First-principles data

Formula, Method, Remark, Result
Cmcm YSi(001)/P4_2/n Nb3Si(100) junction, r²SCAN+rVV10, -, interfacial work of separation 2.72 J/m2; minimum interfacial distance 2.52 Å; work function of YSi minus that of Nb3Si -0.62 eV
Ni(111) on MgCO3(10−14) (calcite structure), r²SCAN+rVV10, -, interface distance d_int 2.18 Å
"Hf3Si2/Si(111), with interfacial Pt", r²SCAN with HSE06 band edges, this method failed its lab check, Schottky barrier Φ_n 0.48 eV; Schottky barrier Φ_p 0.64 eV
P2_1/m V2O5(001) on I4/mmm Ba2PbO4(112), r²SCAN+rVV10 with HSE06 band edges, -, valence band step from Ba2PbO4 to V2O5 -1.80 eV; conduction band step from Ba2PbO4 to V2O5 -1.38 eV